{"compound": "SiH(CH3)2–H molecule in an aqueous medium", "system": "starting structure, before any attack on the bond at the dash", "method": "B3LYP-D4/C-PCM", "d(Si–H) for the bond to the leaving group [Å]": 1.493}
{"compound": "cubic InAl3P4", "space_group": "P-43m", "system": "C replacing In, alloy with ordered site occupancies", "method": "r2SCAN", "nearest-neighbor C-P distance (charge state +1) [Å]": 1.98, "off-center distance of the C dopant, charge state +1 [Å]": 0.02, "nearest-neighbor C-P distance (charge state 0) [Å]": 1.90, "off-center distance of the C dopant, charge state 0 [Å]": 0.44, "nearest-neighbor C-P distance (charge state -1) [Å]": 1.83, "off-center distance of the C dopant, charge state -1 [Å]": 0.86}
{"compound": "Ru2Al3", "space_group": "I4/mmm", "system": "Co migration by the vacancy mechanism, on Ru's site, paired with a vacancy of Ru", "method": "r2SCAN", "remark": "not checked against measurements; an upper bound; activation energies built on it missed their lab check", "barrier to migration parallel to the (001) plane [eV]": 3.19, "upper bound on the migration barrier for three-dimensional diffusion [eV]": 6.02, "highest saddle-point energy for solute jumps, relative to the most stable solute–vacancy pair [eV]": 2.66}
{"compound": "tetragonal Nb4N3", "space_group": "I4/mmm", "system": "Ge replacing Nb, most favorable crystallographically distinct site, rich conditions limited only by the pure elements or spontaneous vacancies, no other intermetallics or compounds included", "method": "r2SCAN", "remark": "not checked against measurements", "Ge impurity formation energy in the Nb-rich limit, referenced to bulk Ge [eV]": 2.92, "Ge impurity formation energy in the N-rich limit, referenced to bulk Ge [eV]": 1.29}
{"compound": "reaction 1/2 [RuF5]2(g) + 5/4 SiH4(g) → Ru(s) + 5/4 SiF4(g) + 5/2 H2(g)", "method": "r²SCAN+rVV10//rev-vdW-DF2", "remark": "this method missed its lab check, putting depositions too far uphill", "reaction free energy ΔG(T = 200 °C, p_i = 1 bar for each gas) [eV]": -11.00, "reaction free energy ΔG(T = 300 °C, p_i = 1 bar for each gas) [eV]": -11.21, "reaction free energy ΔG(T = 400 °C, p_i = 1 bar for each gas) [eV]": -11.43}
{"compound": "the aqueous cleavage of the Mo-O bond of MoO2(OH)-OMoO2OH (a cluster model of MoO3) by water", "system": "2 further explicit waters, in pure water, hydrolysis", "method": "ωB97M-V/C-PCM//B3LYP-D4", "remark": "this method missed its lab check; includes the metal's uptake of water; the metal may hold too few waters; forms with a further bridge, which can be much lower, were left out", "Gibbs free energy of association of the separated reactants into the reactant complex at 25 °C [kJ/mol]": -27.4, "G(TS) − ΣG(isolated reactants) for Mo–O bond cleavage at 25 °C [kJ/mol]": 9.0, "ΔG_PC relative to isolated reactants (T = 25 °C) [kJ/mol]": 12.1}
{"compound": "β-Si3N4(0001) slab terminated by 6.0 NH2 and 6.0 NH per square nanometer of surface", "system": "N atom (in C4H12N2Sb; bonded to 2 C and Sb; one of 2 alike) of the adsorbed product of the step N-H* + Sb(NMe2)3 → N-Sb(NMe2)2* + HNMe2, coverage 0.67 × 10¹⁴ cm⁻²", "method": "PBEsol ΔSCF on r²SCAN+rVV10 geometries", "remark": "its lab check passed, but had no case like this; the product may have lower forms; less sure, as electrons probably drifted into a level that the hole pulls down", "N 1s binding energy (referenced to the vacuum level of the adsorbate-free surface, calibrated to one measured line) [eV]": 402.43, "N 1s core-level shift with respect to the substrate line [eV]": 1.88}
{"compound": "bare buckled-dimer Ge(100)-p(2×2) + F (12.5 nm⁻²)", "system": "recoil ejection of F from the surface, F recoil perpendicular to and away from the surface, outermost site, 1 F–Ge surface bond, cell area 1.28 nm², 0 K", "method": "PBEsol on r²SCAN geometries", "remark": "the same calculation in r2SCAN missed its lab check on differences between elements' cohesive energies", "unrelaxed removal energy of neutral F (all atoms fixed) [eV]": 5.21}
{"compound": "bulk Al2O3 crystal", "space_group": "R-3c", "system": "etch reaction 1/2 Al2O3(s) + 3 HCl(g) + 2 N2H4(g) → AlCl3(N2H4)2(g) + 1.5 H2O(g)", "method": "rev-vdW-DF2//r²SCAN+rVV10", "remark": "only r2SCAN+rVV10 has a lab check's verdict", "net reaction energy per atom removed [eV]": -1.34}
{"compound": "hydroxylated m-HfO2(001), 7.6 bridging OH groups per nm²", "system": "ordered monolayer of the silanetriol C18H40O3Si (O-H* + R-Si(OH)3 → O-Si(OH)2R* + H2O, R = octadecyl), 3.79 molecules per square nanometre, with 1 in the computational cell", "method": "BEEF-vdW on rev-vdW-DF2 geometries", "remark": "this kind of calculation missed its lab check; such changes were mostly too negative; the silanes aren't cross-linked", "work function shift relative to the uncoated surface, from the vacuum potential step in the absence of band bending [eV]": -0.56}
{"compound": "low-cristobalite SiO2(101) (single-silanol coverage: 4.9 nm⁻²)", "system": "band of the antisymmetric Hf-Cl stretch of Cl bonded to Hf (one mode per cell) at the reacting site after the step Zn-O-H* + HfCl4 → Zn-O-HfCl3* + HCl (earlier: ZnMe2 binds at O-H and loses Me as CH4, then H2O replaces the grafted group's Me with OH, releasing CH4), 1.6 nm² surface cell", "method": "PBEsol", "remark": "the product may have lower forms", "average bond length for the stretching mode [Å]": 2.318}
{"compound": "hexagonal La2O3(0001) hydroxylated to 10.0 OH groups per nm²", "system": "band of the O-H stretch of weakly hydrogen-bonded OH bonded to three La (the higher in wavenumber of 2 such; 2 modes per cell) at the reacting site before the step O-H* + HfCl4 → O-HfCl3* + HCl, 1.2 nm² surface cell", "method": "r²SCAN+rVV10", "remark": "such values missed their lab check in r2SCAN+rVV10; one of several forms of this termination", "intensity-weighted ⟨ν̃_harm⟩ [1/cm]": 3781, "harmonic band position after H → D exchange [1/cm]": 2752}